Simulation summary

Q: What does HSE06 give for VZnCd2Sn3 [C2/m, no. 12] (remark: not the ground state)?
A: The N(E) within ~0.2 eV of EF is 0.374 states/eV per atom, the spin polarization near the Fermi level is -2.69 % and the maximum local spin moment is 2.767 μ_B.

Task: estimate the r2SCAN+SOC result for V7Rh [Im-3m, no. 229].
Answer: mean atomic volume 13.2 Å3/atom

Task: estimate the MACE-MPA-0 (machine-learned potential) result for HgIn2PbI3Cl [P1, no. 1] (ordered P1 structure with 40% unlike-atom pairs).
Answer: E_form -0.69 eV/atom

Task: estimate the PET-OMat-S (machine-learned potential) result for Ta8N [P42/mnm, no. 136] (remark: without LO-TO splitting).
Answer: highest optical phonon frequency at Γ 673 cm-1

Task: estimate the r2SCAN result for Ag2Sn [Cmcm].
Answer: Debye temperature from elastic constants 187.7 K

Q: What does mBEEF give for BAl5N5Sb [P3m1, no. 156]?
A: The N(E) within ~0.4 eV of EF is 0.109 states/eV per atom.

Task: estimate the PBEsol result for Cu2Al3 [P-3m1, no. 164] (biaxially strained by +1.6% in the (10-10) plane, cell otherwise fixed).
Answer: theoretical energy band gap 0.00 eV

Q: What does PET-MAD-S 1.6+D3(BJ) (machine-learned potential) give for CdZn5Se4Te2 [P31m, no. 157] (under biaxial strain of +0.8% in the (0001) plane)?
A: The mean atomic volume is 25.4 Å3/atom.

Q: What does B3PW91 give for CsBiSe2 [R3m, no. 160]?
A: The theoretical energy band gap is 2.02 eV.

Q: What does r2SCAN give for CaMgTi4O10 [Amm2, no. 38] (+0.5% uniaxial deformation along [001]) (remark: doubtful)?
A: The conduction-band effective mass is 1.36 m_0.

Task: estimate the rVV10 result for C50H56F4N4O2 [P-1, no. 2].
Answer: density 1.333 g/cm^3, average nearest-neighbor distance 1.158 Å, lattice parameter a 6.915 Å, lattice parameter b 7.574 Å, lattice constant c 20.48 Å and average of the 2 shortest interatomic distances from the O site 1.391 Å

Q: What does TM give for ordered Al0.5Ga0.5Te [Cm, no. 8] (under biaxial strain of +1.5% in the (001) plane) (remark: doubtful)?
A: The conduction-band effective mass is 0.29 m_0.

Q: What does PBEsol+DMFT give for PdPt2NiGe2 [P3m1] (-1.5% uniaxial strain along [1-100])?
A: The largest long-lived d-shell local moment in the paramagnetic state is 0.050 μ_B, the instantaneous d-shell moment (maximum over sites) is 0.963 μ_B and the m*/m_band is 1.110.

Q: What does EAM (force field) give for Ag3Cu4 [I4/mmm] (remark: doubtful: it relaxed to a cell whose proportions differ from the given one's by over 8%)?
A: The mean atomic volume is 14.0 Å3/atom.

Task: estimate the v2-sregTM result for PdAu4Ag3 [I4/mmm, no. 139] (under biaxial strain of -1.2% in the (001) plane).
Answer: N(E) within ~0.2 eV of EF 0.310 states/eV per atom

Task: estimate the HSE06 result for Co2CuAl4 [I4/mmm, no. 139].
Answer: mean atomic volume 13.5 Å3/atom

Task: estimate the PET-OMat-S (machine-learned potential) result for Rh2Ni3 [Immm] (-0.75% biaxial strain in the (001) plane).
Answer: mean atomic volume 12.1 Å3/atom

Q: What does PBEsol give for Ge3SeTe2 [Pmmn, no. 59] (-1.2% uniaxial deformation along [100])?
A: The mean atomic volume is 24.3 Å3/atom.

Task: estimate the LDA result for CsCl-type RhMn.
Answer: bulk modulus B 229 GPa

Task: estimate the r2SCAN result for CsCaSbCl6 [P312] (-0.5% biaxial strain in the (0001) plane).
Answer: strong optical absorption onset E_onset at 10 μm⁻¹ 3.925 eV, reflectivity R(λ = 589 nm) 9.171 %, index of refraction at 589 nm 1.869, Im(ñ) at 589 nm 0.000, index of refraction at 193 nm 1.889 and Im(ñ) at 193 nm 1.952

Task: estimate the MACE-MPA-0 (machine-learned potential) result for DyRu2BP [Cmcm, no. 63] (remark: without LO-TO splitting).
Answer: highest optical phonon frequency at Γ 806 cm-1

Q: What does vdW-DF3-opt1 give for Sc4PtAuAg6 [I4mm]?
A: The N(E) within ~0.4 eV of EF is 0.423 states/eV per atom.

Task: estimate the PBEsol result for Cu4Al3 [R3, no. 146].
Answer: E_form -0.14 eV/atom

Q: What does r2SCAN+rVV10 give for CsCrO2 [Fd-3m, no. 227]?
A: The magnetic moment is 0.75 Bohr magnetons per atom.

Q: What does LDA give for TaS2 (tantalum disulfide) [Pa-3, no. 205] (remark: doubtful: it includes the strain energy of another functional's geometry)?
A: The energy relative to the P-6m2 phase is 421.3 meV/atom.

Q: What does r2SCAN give for Rh2CoRuAl4 [R-3m, no. 166]?
A: The E_form is -0.93 eV/atom.

Task: estimate the HSE12s result for ordered Ta0.5Nb0.5Co2 [P63mc, no. 186].
Answer: N(E) within ~0.4 eV of EF 0.414 states/eV per atom, spin polarization near the Fermi level 12.50 % and maximum local spin moment 2.324 μ_B

Task: estimate the LDA result for Hf8Cr [I4/mmm, no. 139].
Answer: N(E) within ~0.2 eV of EF 1.489 states/eV per atom

Q: What does PET-OMAD-S (machine-learned potential) give for Al5P2As2Sb [R3m, no. 160]?
A: The second-order elastic constant C44 is 30.91 GPa, the ν (Hill average) is 0.287, the Vickers hardness HV from an empirical formula is 5.108 GPa, the longitudinal wave velocity of the polycrystalline aggregate is 5.787 km s⁻¹, the polycrystalline transverse sound velocity is 3.160 km s⁻¹ and the Debye temperature from elastic constants is 369.1 K.

Task: estimate the r2SCAN result for Ti3Co2Au3 [P-62m, no. 189].
Answer: lattice parameter a 6.835 Å, lattice constant c 2.952 Å, density 11.85 g/cm^3, average nearest-neighbor distance 2.578 Å, shortest Ti nearest-neighbour distance 2.523 Å and longest Ti–neighbour distance in the first coordination sphere 2.952 Å

Q: What does r2SCAN+D3(BJ) give for CrSeSO8 [Cm, no. 8]?
A: The E_form is -1.17 eV/atom.

Q: What does SCAN+rVV10 give for V4Ru8Ga3Si [Pmmm] (-3% uniaxial strain along [010])?
A: The N(E) within ~0.4 eV of EF is 0.452 states/eV per atom.